Calculated properties

binary-encounter-Bethe (BEB) theory on Hartree-Fock orbitals with an ωB97M-V threshold gives gaseous Co(OAc)2 (name: bis(acetato)cobalt) (remark: not checked against measurements; its ionization threshold is unsure; Hartree-Fock's electronic state may differ from DFT's) a total cross section for ionization by electron impact at 70 eV of 15.7 Å², a total cross section for ionization by electron impact at 100 eV of 16.2 Å², a total cross section for ionization by electron impact at 200 eV of 14.1 Å², a total cross section for ionization by electron impact at 500 eV of 8.98 Å² and a total cross section for ionization by electron impact at 1000 eV of 5.65 Å². binary-encounter-Bethe (BEB) theory on Hartree-Fock orbitals with an ωB97M-V threshold predicts that gaseous StBu (name: tert-butanethiyl radical) (remark: not checked against measurements) has a total cross section for ionization by electron impact at 70 eV of 14.0 Å², a total cross section for ionization by electron impact at 100 eV of 13.5 Å², a total cross section for ionization by electron impact at 200 eV of 10.5 Å², a total cross section for ionization by electron impact at 500 eV of 6.08 Å² and a total cross section for ionization by electron impact at 1000 eV of 3.66 Å².